According to ωB97X-D3(BJ), gaseous Pd(NH2)(acac)⁻ (doublet, anion of: (acetylacetonato)(amido)palladium) has a Pd-N distance of 2.024 Å, a shortest Pd-O distance (center to ligand) of 2.162 Å, a longest Pd-O distance (center to ligand) of 2.329 Å, a smallest N-Pd-O angle of 112 degrees, a largest N-Pd-O angle of 165 degrees and a O-Pd-O angle of 83 degrees.